Crystal	System	Method	Remark	Oxygen-17 quadrupolar coupling C_Q [MHz]	ηQ
low-density amorphous structure of InGaZnO4 at 5.24 grams per cubic centimetre	O atom (bonded to 2 Ga and 1 Zn; 3.61 Å from the defect) at an O vacancy (charge 0; the missing O was bonded to 1 In, 1 Ga and 1 Zn; nearest metals Zn at 1.6 Å, Ga at 1.8 Å, In at 2.5 Å, Zn at 2.6 Å and In at 3.1 Å)	DFT (r2SCAN)	such values missed their lab check; a learned potential made the glass	4.81	0.52